Calculated properties

Compound & Symmetry & Functional & Result \\
\hline
FeCaF5 & No. 15 & r2SCAN+U & main component Vzz of the EFG tensor at Ca -2.41 ×10²¹ V/m²; electric field gradient asymmetry η at the calcium nucleus 0.58; Ca quadrupolar coupling magnitude 2.38 MHz; Ca NQR frequency ν_NQR (highest line) 0.492 MHz; main component Vzz of the EFG tensor at Fe 5.97 ×10²¹ V/m²; electric field gradient asymmetry η at the iron nucleus 0.97 \\
Ni2Rh2GeSi & Pmc21 & r2SCAN & main component Vzz of the EFG tensor at Ge 3.03 ×10²¹ V/m²; electric field gradient asymmetry η at the germanium nucleus 0.09; Ge quadrupolar coupling magnitude 14.4 MHz; Ge NQR frequency ν_NQR (highest line) 2.39 MHz; main component Vzz of the EFG tensor at Si 1.22 ×10²¹ V/m²; electric field gradient asymmetry η at the silicon nucleus 0.55 \\
SnTl2TeO6 & No. 163 & r2SCAN+rVV10 & main component Vzz of the EFG tensor at Tl -10.8 ×10²¹ V/m²; electric field gradient asymmetry η at the thallium nucleus 0.00; main component Vzz of the EFG tensor at Sn 5.84 ×10²¹ V/m²; electric field gradient asymmetry η at the tin nucleus 0.00; main component Vzz of the EFG tensor at Te 3.31 ×10²¹ V/m²; electric field gradient asymmetry η at the tellurium nucleus 0.00 \\
CsSr2BiO5 & Immm & r2SCAN & main component Vzz of the EFG tensor at Cs 17.1 ×10²¹ V/m²; electric field gradient asymmetry η at the cesium nucleus 0.30; Cs quadrupolar coupling magnitude 1.42 MHz; Cs NQR frequency ν_NQR (highest line) 0.301 MHz; main component Vzz of the EFG tensor at Sr 4.48 ×10²¹ V/m²; electric field gradient asymmetry η at the strontium nucleus 0.19 \\